GFN1-xTB (tight binding) gives Ga4P3As [P3m1, no. 156] (+0.5% isotropic strain within the (11-20) plane) an atomic volume of 23 Å^3/atom.
MACE-MPA-0 (machine-learned potential) predicts that SnAgSr2 [C2, no. 5] (remark: doubtful: it relaxed to a cell whose proportions differ from the given one's by over 8%) has an atomic volume of 34 Å^3/atom.